Computed values

zinc-blende ZnTe, B interstitial by r2SCAN+rVV10 (remark: this charge state isn't settled) -> shortest B–Zn bond length, q = +1 1.94 angstrom, shortest B–Zn bond length, q = 0 2.07 angstrom, shortest B–Zn bond length, q = -1 2.01 angstrom, shortest B–Zn bond length, q = -3 2.01 angstrom